Compound  Theory  Remark  Result
CNH2 adsorbed on the Al/Ru-terminated RuAl(110) surface  rev-vdW-DF2  this method missed its lab check  formation energy (against CH4(g), NH3(g) and H2(g)) 0.56 eV
IrCp adsorbed on Ir(100)  optB88-vdW//rev-vdW-DF2  the same calculation in rev-vdW-DF2 missed its lab check  formation energy (against Ir(s), CH4(g) and H2(g)) 3.88 eV